Simulation summary

gaseous SiMe(SH), name: methyl(sulfanyl)silicon
functional: binary-encounter-Bethe (BEB) theory on G0W0 levels//ωB97X-D3(BJ)
remark: not checked against measurements
electron-impact ionisation rate coefficient for Maxwellian electrons at kT = 2 eV: 5.6e-16 m³/s
electron-impact ionisation rate coefficient for Maxwellian electrons at kT = 3 eV: 3.8e-15 m³/s
electron-impact ionisation rate coefficient for Maxwellian electrons at kT = 5 eV: 2.1e-14 m³/s
electron-impact ionisation rate coefficient for Maxwellian electrons at kT = 10 eV: 9.6e-14 m³/s

bare Re(0001) slab, Si atom (in C3H9Si; bonded to 3 C, and to 3 Re of the surface) of the adsorbed product of the step SiMe3(NMe2) → SiMe3* + NMe2*, adsorbed at an areal density of 0.95/nm²
functional: r2SCAN on r2SCAN+rVV10 geometries
remark: the product may have lower forms
Bader charge on Si in the ground state: 1.92 e
q_Bader(Si) with the core hole (hole charge included): 0.99 e
Bader electron gain ΔN of the adsorbate in response to core ionization (overestimates the transferred charge): 0.97

unsupported orthorhombic GeO₂(100) film (α-PbO₂ type, Pbcn, 6 cation layers), indexing cell 4.3 Å × 5.3 Å × 4.8 Å, H₂O uptake of 3 per 25 Å² per side
functional: r2SCAN on r2SCAN+rVV10 geometries
remark: not checked against measurements
relative energy (bulk P42/mnm rutile plus free H₂O at 0 K taken as zero): -70.3 meV per cation
energy of the parent bulk crystal relative to bulk rutile (P42/mnm): 108.8 meV per cation

arsenic dangling bond with two Ga and one In back-bond neighbors near the interface between Al₂O₃ and In₀.₅Ga₀.₅As(110), 1.0 Å into the In0.5Ga0.5As from interface 1, the upper (110) face of In0.5Ga0.5As against Al2O3, total charge 0, reaction: As• + H2O → As-OH + H
functional: RPBE
remark: one path at one site in one model; the released atom ends up bonded, not free; an end point may not be fully relaxed; not checked against measurements
final-state energy relative to the isolated neutral dangling bond and gas-phase H₂O: 1.98 eV

Cu (copper) [Fm3̄m, cubic], brittle cleavage along a (111) sheet of Ga solutes occupying Cu lattice sites, 1 Ga per 4 primitive in-plane unit cells (planar density 4.52 × 10¹⁴ cm⁻²), electrically neutral cell, fracture plane between layers 2.06 Å apart, Ga inside the crystal before fracture
functional: r²SCAN
remark: estimated from the stress that remains
dilation normal to the plane of the sheet: 0.04 Å

bare rutile SnO2(110), C atom (in C5HF6O2; bonded to O and 2 C; one of 2 alike) of reacted hexafluoroacetylacetone (enol) (split into C5HF6O2 (on Sn) and H (on O)), coverage 0.78 per nm²
functional: HSE06 ΔSCF on r2SCAN+rVV10 geometries
remark: its lab check passed, but had no case like this; other products may be lower; less sure, as electrons probably drifted into a level that the hole pulls down
E_B(C 1s) (adsorbate-free surface E_vac = 0, calibrated to one experimental line): 293.74 eV

hexagonal wurtzite Ga₀.₆₇Sc₀.₃₃N(0001) slab between the Hf-terminated (111) surfaces of two HfN electrodes shorted together, monodomain ordered-alloy slab of 8 cation planes, minority cations forming zigzag chains, NaCl-structure HfN strained to be commensurate with the slab
functional: PBEsol on r2SCAN+rVV10 geometries
remark: not checked against measurements; an interface reacted; sensitive to the k-mesh
out-of-plane electric field E_film (negative if opposed to the polarization P): -1.5 MV/cm

amorphous ternary oxide containing gallium and zinc in a mole ratio of 1 to 1, O atom (bonded to 2 Ga and 1 Zn; 3.41 Å from the defect) at interstitial H (charge +1; as a hydroxyl; nearest metals Ga at 2.4 Å, Zn at 2.6 Å, Zn at 2.9 Å, Ga at 3.2 Å and Zn at 3.2 Å)
functional: r²SCAN
remark: such values missed their lab check; a learned potential made the glass; includes a lasting rearrangement of the glass
¹⁷O quadrupolar coupling constant C_Q: 5.48 MHz
EFG asymmetry parameter η: 0.53

amorphous In-Ga-Zn oxide (In:Ga:Zn = 1:3:6), hydroxyl's O at interstitial H (charge +1)
functional: r2SCAN with a full core hole
remark: such values missed their lab check; a learned potential made the glass; some sites aren't minima in HSE06; some sites include a lasting rearrangement of the glass
ΔE_onset at the O K absorption edge (same atom, with defect minus without), mean over the 3 sites with 1 In + 1 Zn coordination: 1.81 eV
ΔE_onset at the O K absorption edge (same atom, with defect minus without), mean over the 6 sites with 1 In + 2 Zn coordination: 1.62 eV
average defect-induced shift in the absorption onset of the O K edge, same atom with and without the defect, for the 8 absorbing sites bonded to 3 Zn: 1.90 eV
mean O K-edge XAS centroid shift over 31 sites, relative to the same atom in the defect-free structure: 0.92 eV
defect-induced shift of the O K-edge XAS centroid for the same atom (lowest of 31 sites): 0.57 eV
defect-induced shift of the O K-edge XAS centroid for the same atom (highest of 31 sites): 1.38 eV

amorphous ternary oxide containing gallium and zinc in a mole ratio of 1 to 5, O atom (neighbours Zn at 1.95 Å (which has 3 O), Zn at 1.97 Å (4 O), Zn at 2.02 Å (4 O), Zn at 2.02 Å (4 O); 2.99 Å from the defect) at an O vacancy (charge 0; the missing O was bonded to 2 Ga and 1 Zn; nearest metals Ga at 1.5 Å, Ga at 1.5 Å, Zn at 2.1 Å, Zn at 3.0 Å and Zn at 3.4 Å)
functional: LAK with a full core hole on r2SCAN geometries
remark: such values missed their lab check; a learned potential made the glass
shift in the O K-edge absorption threshold with respect to the same atom without the defect: -0.20 eV
ΔE_centroid (O K-edge XAS, relative to the same atom without the defect): 0.07 eV

ferroelectric orthorhombic hafnium dioxide, Al_Hf–Hᵢ complex, charge -1, spin 1/2, about C1 symmetry, nucleus: Hf with 7 O at 2.05 to 2.23 Å, 3.44 Å from the atom with the most spin
functional: HSE
remark: hardly checked against measurements for such a metal; this charge is never the stable one; the electron may be partly the host's own; the orbital term is left out, and may be large; the isotropic part lacks core polarization
smallest-magnitude principal value of the ¹⁷⁷Hf hyperfine tensor: 29.6 MHz
¹⁷⁷Hf HFC principal value A_ii (second largest in magnitude): 31.8 MHz
largest-magnitude principal value of the ¹⁷⁷Hf hyperfine tensor: 32.8 MHz

hydroxylated wurtzite ZnO(0001), with 5.6 bridging OH per nm², Si atom (bonded to 3 H, and to O of the surface) of intact adsorbed SiH4, coverage 0.92 per nm²
functional: r2SCAN ΔSCF on r2SCAN+rVV10 geometries
remark: its lab check passed, but had no case like this; the slab has an unscreened polarization field; the slab's own field lowers the top's lines by roughly 0.2 eV against the substrate's; at best metastable, as a reacted form is lower; a bond of the surface opens
E_B(Si 2p3/2) (adsorbate-free surface E_vac = 0, calibrated to one experimental line): 104.25 eV